Simulation summary

crystal & space group & case & functional & remark & result \\
\hline
In$_{3}$Al$_{3}$N$_{4}$As$_{2}$ & P3m1 & - & DFT-PBEsol & - & density of electronic states g(E) within roughly 0.4 eV on either side of the Fermi level 0.072 states/eV per atom \\
cobalt nickel silicide CoNi$_{4}$Si$_{10}$ & R$\bar{3}$m & - & DFT-PBEsol & - & density of electronic states g(E) within roughly 0.4 eV on either side of the Fermi level 0.228 states/eV per atom \\
HgZnTe2 & Pm & - & DFT-PBEsol & doubtful & density of electronic states g(E) within roughly 0.4 eV on either side of the Fermi level 0.207 states/eV per atom \\
TiNbSi4 & Pmma & -1.5% biaxial strain in the (001) plane & revPBE & - & density of electronic states g(E) within roughly 0.4 eV on either side of the Fermi level 0.356 states/eV per atom \\
strontium zirconium niobium oxide Sr$_{3}$Zr$_{2}$NbO$_{9}$ & P$\bar{3}$m1 & +1.5% uniaxial strain along [11-20] & DFT-PBEsol & doubtful & density of electronic states g(E) within roughly 0.4 eV on either side of the Fermi level 0.194 states/eV per atom \\
hafnium titanium vanadium oxide HfTiV$_{2}$O$_{8}$ & Imm2 & - & DFT-PBE & - & density of electronic states g(E) within roughly 0.4 eV on either side of the Fermi level 0.313 states/eV per atom; spin polarization near E$_{F}$ 95.01 %; maximum local spin moment 1.153 Bohr magnetons \\
intermetallic TaNb$_{2}$Ru$_{9}$ & Cmmm & +1.6% biaxial strain in the (100) plane & DFT-PBEsol & - & density of electronic states g(E) within roughly 0.4 eV on either side of the Fermi level 1.153 states/eV per atom; strain energy 12.13 meV atom⁻¹; mean biaxial stress (tension positive) 8.680 GPa \\
ReNiP & Pnma & - & DFT-PBEsol & - & density of electronic states g(E) within roughly 0.4 eV on either side of the Fermi level 0.590 states/eV per atom \\
VO & I-4m2 & on the lattice of FeO & DFT-PBE & - & density of electronic states g(E) within roughly 0.4 eV on either side of the Fermi level 0.853 states/eV per atom; maximum local spin moment 1.380 Bohr magnetons \\
tungsten molybdenum telluride WMoTe$_{4}$ & P2$_{1}$/m & - & DFT-PBEsol & - & density of electronic states g(E) within roughly 0.4 eV on either side of the Fermi level 0.336 states/eV per atom \\
nickel cobalt boride NiCo$_{2}$B & Pnma & +1.5% biaxial strain in the (001) plane & DFT-PBEsol & - & density of electronic states g(E) within roughly 0.4 eV on either side of the Fermi level 1.024 states/eV per atom; spin polarization near E$_{F}$ -52.87 %; maximum local spin moment 1.147 Bohr magnetons; strain energy 4.247 meV atom⁻¹; mean biaxial stress (tension positive) 5.033 GPa \\
lithium mercury carbide LiHgC$_{12}$ & P6/mmm & - & RPBE & doubtful: it relaxed to a cell whose proportions differ from the given one's by over 8% & density of electronic states g(E) within roughly 0.4 eV on either side of the Fermi level 0.135 states/eV per atom \\
GaB5N3P3 & P3m1 & at 4.5 GPa & DFT (LDA) & - & density of electronic states g(E) within roughly 0.4 eV on either side of the Fermi level 0.103 states/eV per atom \\
Ni2HgSn & P6mm & - & SCAN & - & density of electronic states g(E) within roughly 0.4 eV on either side of the Fermi level 0.619 states/eV per atom \\
Ti₂TaMoAl₁₂ & P4/mmm, No. 123 & shear strain of +1.5% between the [110] and [001] directions & DFT-PBEsol & - & density of electronic states g(E) within roughly 0.4 eV on either side of the Fermi level 0.349 states/eV per atom; strain energy 1.139 meV atom⁻¹; σ$_{shear}$ 1.592 GPa \\
Sn$_{3}$C$_{2}$Ge & P3m1 & at 8 GPa & DFT-PBE & - & density of electronic states g(E) within roughly 0.4 eV on either side of the Fermi level 0.183 states/eV per atom \\